intermetallic RuAl (Pm-3m), cleavage along the (111) plane, cut between atomic planes 0.86 Å apart, with Ru outermost on one side and Al on the other | PBEsol on rescaled r²SCAN geometries (remark: not checked against measurements; may be of another magnetic state) | relaxed work of separation (both faces together, in the 1×1 cell): 6.35 J/m² | rigid work of separation (both faces together, unrelaxed): 6.55 J/m² | peak traction (in rigid separation, estimated at r2SCAN's peak opening): 35.8 GPa
Ru (P63/mmc), (0001) cleavage through a layer of substitutional Be on Ru sites, 3.95 Be per nm² or 1 per 4 primitive cells of the plane, neutral cell, cut between atomic planes 2.13 Å apart | r²SCAN+rVV10 on r²SCAN geometries (remark: not checked against measurements) | relaxed work of separation (both faces together): 5.98 J/m²
Co (P63/mmc), (0001) cleavage through a layer of substitutional As on Co sites, 4.78 As per nm² or 1 per 4 primitive cells of the plane, neutral cell, cut between atomic planes 1.98 Å apart | PBEsol (remark: not checked against measurements) | relaxed work of separation (both faces together): 4.01 J/m²
gallium nitride (GaN) (P63mc), cleavage along the (10-10) plane, wurtzite structure, cut between atomic planes 1.84 Å apart, with Ga and N outermost on both sides | r²SCAN (remark: not checked against measurements) | relaxed work of separation (both faces together, in the 1×1 cell): 3.71 J/m² | rigid work of separation (both faces together, unrelaxed): 4.78 J/m² | peak traction (in rigid separation): 37.7 GPa | opening at the peak traction: 0.45 Å | rigid work of separation per broken bond: 2.47 eV